Simulation summary

[DFT (PBEsol)] diindium trioxide (C2/m), (001) facet, 19.8 Å thick: ionization potential = 6.55 eV [lab value: In2O3 (Ia-3): ionisation energy = 8.15 eV]
[WC] hexagonal zinc monosulfide, (11-20) facet, 5.8 Å thick: ionization potential = 6.33 eV [lab value: ZnS (phase not stated): ionisation energy = 7.6 eV]
[rVV10] InSbSe3 (R3m), sheet, 2 layers (remark: doubtful): ionization potential = 5.95 eV
[DFT (PBEsol)] hexagonal diamond elemental silicon (P6_3/mmc), (0001) facet, 12.7-Å-thick slab passivated with hydrogen: ionization potential = 4.41 eV
[PBE+D3(BJ)] ordered Cd0.5Hg0.5Te (R3m), (11-20) facet, 9.2 Å thick: ionization potential = 5.04 eV
[PBE+D3(BJ)] Bi3SbTe6 (Cm), two-dimensional (2D) nanosheet, number of layers: 1: ionization potential = 5.23 eV
[DFT (PBE)] YScIn2N4 (C2/m), (010) facet, 6.7 Å thick: ionization potential = 4.07 eV
[HSE06@PBE] tetragonal barium dioxide, (001) facet, 10.1 Å thick: ionization potential = 5.73 eV
[DFT (PBEsol)] ordered Rb0.5Li0.5F (C2/c), (001) facet, 7.7 Å thick: ionization potential = 6.06 eV
[SCAN] Ge2Si (Pmn2_1), (100) facet, 7.8-Å-thick slab passivated with hydrogen: ionization potential = 4.71 eV
[DFT (PBEsol)] W2MoS4Se2, neutral Se-on-W antisite (next to 4 S and 2 Se) in a sheet, 27-atom cell (remark: doubtful): ionization potential = 5.25 eV
[HSE03] 4H-carborundum, (10-10) facet, 8.0-Å-thick slab passivated with hydrogen: ionization potential = 5.53 eV
[DFT-LDA] Al2In2BP5 (Cm), (010) facet, 5.8 Å thick: ionization potential = 5.48 eV
[PBE+D3] Sb2Se2Te (R3m), two-dimensional (2D) nanosheet, number of layers: 1 (remark: doubtful): ionization potential = 4.92 eV
[DFT (PBE)] TiNbO4 (Pnc2), (010) facet, 9.3 Å thick: ionization potential = 4.58 eV
[PBE+D3(BJ)] trigonal antimony(III) iodide, two-dimensional (2D) nanosheet, number of layers: 1: ionization potential = 6.07 eV
[r2SCAN meta-GGA] barium zinc fluoride (Cmc2_1), (110) facet, 4.0 Å thick: ionization potential = 7.16 eV
[r2SCAN meta-GGA] YSc2N3 (Immm), (001) facet, 9.8 Å thick: ionization potential = 3.75 eV
[MS2] sodium metatantalate (Cmcm), (100) facet, 14.4 Å thick: ionization potential = 7.37 eV
[HSE06@PBE] boron monophosphide (P-6m2), two-dimensional (2D) nanosheet, number of layers: 1: ionization potential = 5.36 eV
[r2SCAN meta-GGA] RbKS3 (Cmc21), (100) surface, 7.4 Å film: ionization potential = 4.71 eV
[HSE06@PBE] BiSb5Se2Te7 (Cm), two-dimensional (2D) nanosheet, number of layers: 1 (remark: doubtful): ionization potential = 5.29 eV
[DFT (PBEsol)] Te8S (C2), (100) facet, 14.7 Å thick: ionization potential = 4.70 eV
[DFT-LDA] WSSe (P-3m1), two-dimensional (2D) nanosheet, 3-layer (remark: doubtful): ionization potential = 5.40 eV
[HSE06 hybrid DFT] AlInGa10Te10Se2, sheet (remark: doubtful): ionization potential = 5.72 eV
[revPBE+D3(BJ)] diantimony tritelluride (R-3m), two-dimensional (2D) nanosheet, 2-layer: ionization potential = 3.81 eV
[PBE+D3(BJ)] Ga2TeSe (R3m), sheet, 3 layers (remark: doubtful): ionization potential = 4.50 eV
[DFT-LDA] ilmenite-type ZnTiO3 (R-3), (0001) surface, 18.8 Å film: ionization potential = 6.83 eV
[DFT-LDA] In2Al2PAs3 (Cm), (010) facet, 4.1 Å thick: ionization potential = 5.64 eV
[HSE06@PBE] ordered Bi2Se0.5S2.5 (Pm), two-dimensional (2D) nanosheet, 2-layer (remark: doubtful): ionization potential = 6.03 eV
[DFT-LDA] Pt3S2Se4 (Cm), (010) facet, 3.7 Å thick: ionization potential = 4.88 eV
[HSE06@PBE] tin(II) oxide (Pmn2_1), two-dimensional (2D) nanosheet, 4-layer: ionization potential = 5.52 eV [lab value: SnO (P4/nmm): ionisation energy = 4.65 eV (film, p-type, measured in air, photoelectron spectroscopy in air)]